Relaxed structures from a DFT study of a free-standing (111) film of 6 cation layers cut from polar orthorhombic (Pca21) ZrO2; polar axis c, with 1 × (OH⁻ added on the positive face and H⁺ added on the negative face), doped with 1 Ti for Zr per 46 Å² cell

They can include metastable forms, forms that only their symmetry keeps from distorting, and reference structures, such as a clean host or a free molecule. Many lattices were held, and may come from another functional. Learned potentials proposed many of the starting structures, and made any amorphous part.

A film (2 H, 49 O, 1 Ti and 23 Zr atoms), relaxed in r2SCAN+rVV10:
75
Lattice="7.1749 0 0 3.5716 6.3778 0 0 0 32.8" pbc="T T F"
H 5.698 5.338 7.009
O 5.695 4.584 7.609
O 0.736 0.336 8.089
O 8.753 5.723 8.096
O 3.664 2.522 8.266
Zr 3.629 4.895 8.755
Zr 5.267 1.282 9.008
Zr 1.843 1.72 9.03
O 6.912 2.592 9.027
Zr 7.216 4.65 9.13
O 3.367 0.292 9.666
O 9.133 3.743 9.792
O 5.042 4.681 10.127
O 6.371 0.005 10.283
O 1.594 1.425 11.048
O 4.654 2.05 10.952
O 7.264 4.623 11.327
Zr 3.492 0.441 11.817
Zr 5.372 3.694 11.928
Zr 8.861 3.375 11.983
Zr 7.194 0.214 12.102
O 3.354 4.484 12.249
O 6.985 2.285 12.625
O 5.489 5.779 12.793
O 5.165 0.166 12.92
O 2.868 2 13.169
O 8.215 4.061 13.948
O 5.181 3.434 14.03
O 7.258 0.266 14.358
Zr 7.052 2.452 14.763
Zr 8.962 5.711 14.88
Zr 5.255 5.374 14.964
O 3.378 0.12 15.107
Zr 3.587 2.25 15.062
O 3.376 4.301 15.608
O 5.457 1.424 15.737
O 1.576 2.163 15.865
O 6.447 4.022 16.142
O 4.645 6.066 16.929
O 8.752 5.469 16.989
O 3.65 2.276 17.326
Zr 3.448 4.472 17.744
Zr 1.78 1.363 17.843
Zr 5.253 1.013 17.919
Zr 7.156 4.271 18.023
O 6.952 2.132 18.054
O 6.943 6.319 18.578
O 9.016 3.451 18.695
O 5.15 4.159 18.823
O 10.044 6.054 19.098
O 4.664 1.67 19.898
O 1.598 1.13 19.976
O 7.215 4.299 20.292
Zr 3.444 0.115 20.698
Zr 5.352 3.36 20.804
Zr 8.806 3.057 20.924
O 3.344 4.144 20.986
Zr 3.572 6.311 20.981
O 6.92 1.945 21.564
O 5.398 5.473 21.639
O 8.749 6.107 21.769
O 2.923 1.695 22.084
O 5.182 3.264 22.89
O 8.211 3.694 22.872
O 3.699 6.339 23.28
Ti 5.149 5.001 23.65
Zr 8.915 5.461 23.69
Zr 6.989 2.118 23.756
Zr 3.362 2.095 23.983
O 6.697 5.924 23.968
O 5.177 1.076 24.418
O 3.303 4.168 24.417
O 1.528 1.863 24.756
O 6.113 3.649 25.054
H 6.577 4.054 25.791

A film (2 H, 49 O, 1 Ti and 23 Zr atoms), relaxed in r2SCAN+rVV10:
75
Lattice="7.1749 0 0 3.5716 6.3778 0 0 0 32.9" pbc="T T F"
H 5.712 5.341 6.994
O 5.709 4.587 7.595
O 0.751 0.34 8.076
O 8.765 5.729 8.083
O 3.677 2.526 8.252
Zr 3.642 4.9 8.742
Zr 5.278 1.288 8.996
Zr 1.855 1.724 9.016
O 6.924 2.596 9.015
Zr 7.229 4.655 9.114
O 3.38 0.295 9.654
O 9.146 3.748 9.776
O 5.055 4.685 10.112
O 6.385 0.008 10.267
O 4.666 2.053 10.938
O 1.606 1.429 11.034
O 7.277 4.626 11.313
Zr 3.503 0.443 11.805
Zr 5.387 3.696 11.912
Zr 8.873 3.378 11.969
Zr 7.206 0.217 12.084
O 3.366 4.487 12.233
O 6.998 2.288 12.609
O 5.501 5.781 12.778
O 5.178 0.17 12.904
O 2.877 2.002 13.154
O 8.227 4.063 13.933
O 5.193 3.435 14.013
O 7.271 0.269 14.342
Zr 7.065 2.453 14.749
Zr 5.266 5.376 14.948
Zr 8.975 5.714 14.864
Zr 3.598 2.251 15.045
O 3.39 0.122 15.09
O 3.389 4.304 15.589
O 5.47 1.425 15.723
O 1.586 2.17 15.855
O 6.455 4.022 16.127
O 4.657 6.072 16.913
O 8.764 5.469 16.971
O 3.663 2.276 17.307
Zr 3.462 4.472 17.724
Zr 1.794 1.367 17.836
Zr 5.262 1.015 17.904
O 6.963 2.131 18.046
Zr 7.173 4.266 18.004
O 6.953 6.315 18.553
O 9.036 3.456 18.684
O 5.159 4.163 18.812
O 10.057 6.051 19.078
O 4.653 1.678 19.885
O 1.632 1.149 19.976
O 7.236 4.296 20.264
Zr 3.46 0.089 20.669
Zr 5.37 3.357 20.791
Zr 8.819 3.076 20.94
O 3.363 4.135 21.022
Zr 3.59 6.315 20.953
O 6.939 1.959 21.506
O 5.417 5.465 21.62
O 8.756 6.1 21.727
O 2.919 1.646 22.146
O 5.205 3.168 22.875
O 8.164 3.718 22.863
O 0.088 0.04 23.194
Zr 6.982 2.108 23.681
Zr 8.944 5.477 23.697
Zr 5.042 4.905 23.787
Ti 3.289 1.541 23.925
O 6.812 6.043 24.019
O 5.21 1.096 24.422
O 3.249 4.348 24.557
O 1.664 1.762 24.653
O 6.302 3.629 25.101
H 6.762 3.874 25.906

A film (2 H, 49 O, 1 Ti and 23 Zr atoms), relaxed in r2SCAN+rVV10:
75
Lattice="7.1749 0 0 3.5716 6.3778 0 0 0 32.7" pbc="T T F"
H 5.698 5.358 6.983
O 5.695 4.604 7.583
O 0.736 0.356 8.063
O 8.751 5.744 8.07
O 3.662 2.543 8.239
Zr 3.628 4.915 8.729
Zr 5.266 1.302 8.982
Zr 1.841 1.739 9.004
O 6.91 2.612 9
Zr 7.215 4.67 9.104
O 3.366 0.312 9.641
O 9.132 3.764 9.766
O 5.041 4.701 10.1
O 6.37 0.025 10.256
O 4.652 2.07 10.926
O 1.592 1.446 11.023
O 7.262 4.643 11.301
Zr 3.49 0.461 11.792
Zr 5.371 3.715 11.902
Zr 8.859 3.396 11.957
Zr 7.191 0.234 12.076
O 3.353 4.505 12.222
O 6.982 2.306 12.598
O 5.487 5.8 12.768
O 5.163 0.186 12.895
O 2.867 2.021 13.142
O 8.214 4.082 13.921
O 5.18 3.457 14.005
O 7.255 0.287 14.332
Zr 7.048 2.473 14.735
Zr 5.251 5.395 14.94
Zr 8.959 5.731 14.857
Zr 3.586 2.273 15.035
O 3.374 0.143 15.084
O 3.373 4.322 15.585
O 5.454 1.445 15.709
O 1.575 2.186 15.834
O 6.45 4.046 16.116
O 4.636 6.087 16.902
O 8.749 5.486 16.964
O 3.649 2.3 17.303
Zr 3.446 4.491 17.726
Zr 1.772 1.388 17.805
Zr 5.254 1.03 17.892
O 6.949 2.153 18.011
Zr 7.153 4.285 17.999
O 6.931 6.344 18.541
O 9.011 3.473 18.68
O 5.158 4.184 18.795
O 10.038 6.071 19.073
O 1.571 1.16 19.934
O 4.701 1.683 19.871
O 7.204 4.309 20.298
Zr 3.376 0.15 20.641
Zr 5.345 3.378 20.782
Zr 8.828 3.082 20.922
O 3.362 4.167 20.926
Zr 3.552 6.328 20.966
O 6.998 1.961 21.608
O 5.372 5.524 21.63
O 8.677 6.142 21.706
O 2.94 1.728 22.018
O 5.205 3.215 22.854
O 8.394 3.773 22.947
O 10.64 6.192 23.223
Ti 8.707 5.563 23.456
Zr 6.984 2.032 23.756
Zr 5.074 4.973 23.805
O 6.957 5.947 23.895
Zr 3.417 2.031 23.972
O 5.24 1.085 24.4
O 1.542 1.529 24.609
O 3.522 3.931 24.664
O 6.366 3.605 25.089
H 6.998 3.964 25.717

A film (2 H, 49 O, 1 Ti and 23 Zr atoms), relaxed in r2SCAN+rVV10:
75
Lattice="7.1749 0 0 3.5716 6.3778 0 0 0 32.8" pbc="T T F"
H 5.686 5.376 6.991
O 5.687 4.616 7.585
O 0.735 0.367 8.064
O 8.742 5.759 8.074
O 3.654 2.558 8.242
Zr 3.622 4.929 8.734
Zr 5.259 1.318 8.985
Zr 1.833 1.755 9.004
O 6.907 2.625 8.993
Zr 7.206 4.684 9.103
O 3.358 0.326 9.645
O 9.124 3.78 9.771
O 5.033 4.71 10.107
O 6.37 0.036 10.251
O 4.658 2.084 10.925
O 1.582 1.467 11.024
O 7.248 4.649 11.304
Zr 3.482 0.473 11.791
Zr 5.359 3.731 11.915
Zr 8.847 3.411 11.956
Zr 7.182 0.247 12.074
O 3.346 4.515 12.23
O 6.974 2.314 12.611
O 5.474 5.824 12.765
O 5.156 0.194 12.882
O 2.887 2.043 13.129
O 8.2 4.084 13.928
O 5.211 3.504 14.041
O 7.244 0.291 14.332
Zr 7.042 2.475 14.744
Zr 8.951 5.727 14.854
Zr 3.573 2.277 15.027
Zr 5.242 5.428 14.962
O 3.372 0.141 15.066
O 3.367 4.303 15.575
O 5.435 1.477 15.698
O 1.567 2.153 15.792
O 6.499 4.093 16.233
O 8.774 5.511 16.917
O 4.569 6.099 16.878
O 3.59 2.275 17.307
Zr 3.378 4.477 17.701
Zr 1.713 1.38 17.785
Zr 5.202 0.998 17.854
O 6.892 2.184 18.012
Ti 7.039 4.208 17.995
O 6.918 6.211 18.475
O 8.877 3.507 18.574
O 5.177 4.142 18.708
O 10.036 6.076 19.031
O 4.61 1.644 19.819
O 1.589 1.133 19.888
O 7.165 4.27 20.217
Zr 3.41 0.067 20.583
Zr 5.329 3.329 20.713
Zr 8.764 3.056 20.843
O 3.327 4.114 20.843
Zr 3.536 6.302 20.904
O 6.897 1.926 21.462
O 5.368 5.452 21.562
O 8.708 6.072 21.673
O 2.868 1.665 22.006
O 5.133 3.167 22.819
O 8.157 3.685 22.792
O 3.596 6.338 23.166
Zr 8.861 5.455 23.627
Zr 6.977 2.074 23.669
Zr 5.108 4.988 23.683
Zr 3.365 1.969 23.899
O 6.834 6.031 23.965
O 5.237 1.091 24.41
O 3.233 4.118 24.397
O 1.507 1.736 24.657
O 6.223 3.621 25.04
H 6.719 3.909 25.809

A film (2 H, 49 O, 1 Ti and 23 Zr atoms), relaxed in r2SCAN+rVV10:
75
Lattice="7.1749 0 0 3.5716 6.3778 0 0 0 32.8" pbc="T T F"
H 5.721 5.352 6.989
O 5.717 4.599 7.59
O 0.759 0.352 8.073
O 8.772 5.742 8.078
O 3.684 2.537 8.247
Zr 3.649 4.912 8.737
Zr 5.285 1.3 8.989
Zr 1.863 1.737 9.014
O 6.932 2.608 9.009
Zr 7.237 4.666 9.112
O 3.387 0.308 9.651
O 9.153 3.761 9.773
O 5.063 4.693 10.106
O 6.393 0.02 10.262
O 4.676 2.064 10.932
O 1.613 1.444 11.033
O 7.283 4.638 11.31
Zr 3.511 0.459 11.802
Zr 5.392 3.709 11.905
Zr 8.882 3.392 11.974
Zr 7.208 0.231 12.08
O 3.376 4.501 12.227
O 7.003 2.3 12.61
O 5.504 5.794 12.769
O 5.185 0.186 12.903
O 2.892 2.017 13.154
O 8.235 4.077 13.932
O 5.197 3.448 14.012
O 7.278 0.278 14.34
Zr 7.072 2.46 14.744
Zr 5.267 5.388 14.926
Zr 8.973 5.739 14.873
O 3.384 0.134 15.073
Zr 3.628 2.256 15.054
O 3.375 4.308 15.602
O 5.476 1.442 15.715
O 1.604 2.18 15.857
O 6.492 4.043 16.097
O 4.676 6.064 16.891
O 8.778 5.588 16.976
O 3.741 2.244 17.324
Zr 3.434 4.511 17.713
Zr 1.835 1.352 17.782
Ti 5.293 1.047 17.886
O 6.816 2.081 17.978
Zr 7.139 4.312 17.967
O 6.954 6.333 18.506
O 8.973 3.435 18.583
O 5.143 4.236 18.794
O 9.977 6.099 19.03
O 4.698 1.677 19.761
O 1.594 1.144 19.892
O 7.219 4.301 20.22
Zr 3.465 0.126 20.598
Zr 5.351 3.352 20.72
Zr 8.804 3.067 20.857
O 3.346 4.157 20.891
Zr 3.567 6.328 20.885
O 6.939 1.959 21.474
O 5.416 5.49 21.566
O 8.742 6.13 21.686
O 2.945 1.708 21.987
O 5.176 3.201 22.828
O 8.205 3.717 22.796
O 3.634 6.372 23.164
Zr 8.907 5.487 23.63
Zr 7.018 2.107 23.672
Zr 5.155 5.034 23.676
Zr 3.423 2.012 23.903
O 6.883 6.073 23.959
O 5.283 1.128 24.425
O 3.281 4.151 24.403
O 1.561 1.763 24.642
O 6.276 3.664 25.038
H 6.766 3.951 25.811

A film (2 H, 49 O, 1 Ti and 23 Zr atoms), relaxed in r2SCAN+rVV10:
75
Lattice="7.1749 0 0 3.5716 6.3778 0 0 0 32.7" pbc="T T F"
H 5.596 5.575 6.987
O 5.569 4.746 7.483
O 8.84 5.757 7.926
O 0.957 0.624 8.119
O 3.641 2.509 8.143
Zr 3.593 4.965 8.649
Zr 5.233 1.344 8.874
O 6.675 2.736 8.949
Ti 2.048 1.709 8.984
Zr 7.209 4.657 8.956
O 3.376 0.308 9.502
O 9.126 3.691 9.583
O 4.975 4.785 10.039
O 6.344 0.01 10.119
O 1.615 1.427 10.845
O 4.586 2.079 10.817
O 7.283 4.641 11.131
Zr 3.498 0.438 11.668
Zr 8.865 3.364 11.795
Zr 5.389 3.697 11.751
Zr 7.224 0.199 11.916
O 3.339 4.483 12.108
O 6.997 2.277 12.422
O 5.506 5.763 12.633
O 5.179 0.182 12.746
O 2.827 1.985 13.013
O 5.187 3.414 13.841
O 8.193 4.065 13.76
O 7.275 0.264 14.171
Zr 7.063 2.44 14.576
Zr 8.976 5.7 14.692
Zr 5.266 5.359 14.788
O 3.387 0.111 14.935
Zr 3.595 2.238 14.884
O 3.384 4.293 15.419
O 5.471 1.409 15.555
O 1.579 2.167 15.691
O 6.442 4.005 15.965
O 4.645 6.059 16.746
O 8.759 5.451 16.801
O 3.66 2.269 17.139
Zr 3.455 4.459 17.559
Zr 5.26 1 17.728
Zr 1.787 1.355 17.661
Zr 7.164 4.258 17.844
O 6.957 2.121 17.878
O 6.952 6.311 18.386
O 9.028 3.44 18.52
O 5.152 4.155 18.65
O 10.039 6.038 18.914
O 4.667 1.669 19.71
O 1.605 1.118 19.789
O 7.22 4.29 20.105
Zr 3.452 0.107 20.506
Zr 5.361 3.345 20.629
Zr 8.811 3.049 20.754
O 3.356 4.138 20.832
Zr 3.571 6.303 20.789
O 6.939 1.94 21.364
O 5.418 5.464 21.467
O 8.741 6.11 21.583
O 2.912 1.676 21.907
O 5.175 3.173 22.732
O 8.189 3.702 22.696
O 3.638 6.352 23.064
Zr 8.905 5.466 23.528
Zr 7.018 2.085 23.571
Zr 5.15 5.004 23.583
Zr 3.415 1.984 23.812
O 6.876 6.048 23.868
O 5.281 1.1 24.323
O 3.276 4.13 24.305
O 1.555 1.751 24.555
O 6.266 3.636 24.944
H 6.762 3.925 25.713

A film (2 H, 49 O, 1 Ti and 23 Zr atoms), relaxed in r2SCAN+rVV10:
75
Lattice="7.1749 0 0 3.5716 6.3778 0 0 0 33" pbc="T T F"
H 5.694 5.255 7.025
O 6.397 4.689 7.356
O 3.551 2.177 8.176
O 0.809 0.059 8.255
O 8.889 5.805 8.292
O 6.933 2.481 9.029
Zr 5.137 1.364 9.06
Zr 1.824 1.633 9.08
Zr 7.229 4.6 9.108
Ti 3.393 5.233 9.192
O 3.348 0.203 9.807
O 9.162 3.701 9.83
O 4.976 4.509 10.015
O 6.393 0.057 10.445
O 4.602 2.029 11.034
O 1.586 1.406 11.138
O 7.229 4.576 11.404
Zr 3.487 0.408 11.901
Zr 5.34 3.701 11.939
Zr 8.85 3.363 12.028
Zr 7.225 0.251 12.284
O 3.348 4.492 12.273
O 6.967 2.29 12.712
O 5.476 5.76 12.871
O 5.167 0.158 13.011
O 2.838 1.993 13.251
O 8.217 4.059 14.028
O 5.161 3.432 14.091
O 7.259 0.266 14.458
Zr 7.039 2.47 14.846
Zr 8.942 5.704 14.967
Zr 3.573 2.251 15.128
Zr 5.25 5.351 15.053
O 3.364 0.114 15.185
O 3.368 4.299 15.691
O 5.444 1.424 15.815
O 1.562 2.168 15.95
O 6.436 4.02 16.224
O 4.64 6.058 17.014
O 8.74 5.463 17.072
O 3.64 2.277 17.406
Zr 3.441 4.467 17.828
Zr 1.771 1.363 17.92
Zr 5.242 1.017 17.993
O 6.942 2.132 18.133
Zr 7.151 4.269 18.115
O 6.936 6.321 18.653
O 9.011 3.452 18.787
O 5.14 4.159 18.913
O 10.027 6.052 19.178
O 4.653 1.681 19.976
O 1.589 1.131 20.053
O 7.205 4.301 20.369
Zr 3.435 0.12 20.769
Zr 5.346 3.357 20.898
Zr 8.798 3.061 21.017
O 3.341 4.151 21.096
Zr 3.556 6.317 21.052
O 6.924 1.953 21.629
O 5.403 5.477 21.732
O 8.725 6.123 21.845
O 2.897 1.69 22.173
O 5.161 3.186 22.999
O 8.172 3.715 22.959
O 3.622 6.367 23.329
Zr 7.003 2.099 23.838
Zr 5.134 5.018 23.848
Zr 8.888 5.479 23.789
Zr 3.4 1.998 24.079
O 6.86 6.062 24.133
O 5.266 1.114 24.59
O 3.26 4.143 24.565
O 1.539 1.765 24.823
O 6.25 3.651 25.208
H 6.747 3.942 25.975
